the conversion of [Cd(SO$_4$)(H$_2$O)$_5$] to [Cd(SO$_4$)(OH)(H$_2$O)$_3$]⁻ in water by H⁺ dissociation coupled with H$_2$O elimination (ligand, in any protonation state: sulfate) was studied in PBE0-D3(BJ)/SMD//B3LYP-D4 with 12 explicit outer waters (remark: the same calculation in ωB97M-V/SMD missed its lab check; the method's mean absolute error on like measurements is 2.2 log units), where its pKa at 25 °C equals 10.1. An As-on-La substitution (As$_\text{La}$) in rhombohedral perovskite LAO (under the most favourable growth conditions for the dopant, Δμ_As = 0 eV and Δμ_La = -6.29 eV relative to the elemental phases) was studied in r2SCAN with HSE06 band edges (remark: not checked against measurements), where its formation energy with Fermi level at valence band top (charge +2) equals 0.34 eV, its formation energy with Fermi level at valence band top (charge +1) equals 1.25 eV, its formation energy with Fermi level at valence band top (charge 0) equals 2.01 eV, its formation energy with Fermi level at valence band top (charge -1) equals 5.98 eV, its formation energy with Fermi level at valence band top (charge -2) equals 10.53 eV and its formation energy with Fermi level in mid gap equals 2.01 eV.